DFT results

compound; space group; system; functional; calculated bandgap [eV]
Ru3Co3Ni2Al4; P2/m; (100) surface, 18.2 Å film; r2SCAN; 0.00
Rb3O4F; I4/mmm; (100)-oriented surface, 10.1 Å thick; HSE06; 0.00
RbGaSbH; P3m1; (11-20) surface, 6.5 Å film; HSE06; 1.66
MgCd2Cl6; C2/m; -; HSE06+D3; 5.22
Ga2AlCu3Te6; P31m; -; HSE06; 0.00
Sr4SbBr5; C2/m; (010) surface, 9.2 Å film; GAM; 0.78
BiPt2Y2; P4/mbm; (100)-oriented surface, 7.9 Å thick; AM05; 0.00
In2AgNi2; P-3m1; (0001)-oriented surface, 10.4 Å thick; r2SCAN; 0.00